Calculated properties

DFT-PBEsol predicts that Ba5YC6 (C2/m) has a lattice constant a of 6.774 Å, a lattice constant b of 12.04 Å, a lattice constant c of 6.975 Å, a density of 5.285 g/cm³, a mean distance to the nearest neighbour of 2.577 Å and a β of the conventional cell of 110.6 °.